DFT results

- the gas-phase abstraction MoH2(EtCp)2 + CH3 → MoH2(cyclo[C(CH2CH2)CHCHCHCH])(EtCp) + CH4: ωB97X-D3(BJ) Hirshfeld charge of Mo in the first product 0.35 e, length of the new carbon–hydrogen bond in the second reaction product 1.10 Å, MBO of the newly formed C–H bond in product 2 1.00, charge on the carbon centre in the second product by Hirshfeld partitioning -0.17 e